{"formula": "VCo₂O₅", "sg": "Pnnm", "xc": "r2SCAN+U", "bulk modulus [GPa]": 85}
{"formula": "Zr₂CdO₂", "sg": "I4/mmm", "xc": "r²SCAN", "bulk modulus [GPa]": 118}
{"formula": "Nb₃S₄", "sg": "Pmma", "xc": "r²SCAN", "bulk modulus [GPa]": 113}
{"formula": "Sn₄Zn₃Ir₂Sc₄", "sg": "P4̄3m", "xc": "r2SCAN+rVV10", "bulk modulus [GPa]": 109}
{"formula": "KSrGeNbO₆", "sg": "P6₃/mmc", "xc": "r²SCAN", "bulk modulus [GPa]": 172}
{"formula": "Ag₅KTe₂Se", "sg": "P4₂/mnm", "xc": "r2SCAN+rVV10", "bulk modulus [GPa]": 38}
{"formula": "CuNa₂SiO₄", "sg": "P4₂/m", "xc": "r2SCAN+U", "bulk modulus [GPa]": 96}
{"formula": "VTi₃Mg₂N₆", "sg": "P2/c", "xc": "r²SCAN", "bulk modulus [GPa]": 227}
{"formula": "SnTl₂Cl₆", "sg": "Fm3̄m", "xc": "r²SCAN", "bulk modulus [GPa]": 18}
{"formula": "AlPO4", "sg": "P32", "lab value": "AlPO4 (berlinite, P3121): bulk modulus = 36 GPa (single crystal, isothermal, K' assumed 4, diamond anvil cell XRD)", "xc": "r²SCAN", "bulk modulus [GPa]": 27}
{"formula": "HfTaCo2", "sg": "Fm-3m", "xc": "r²SCAN", "bulk modulus [GPa]": 184}
{"formula": "FeGe₂", "sg": "Fm3̄m", "xc": "r²SCAN", "bulk modulus [GPa]": 84}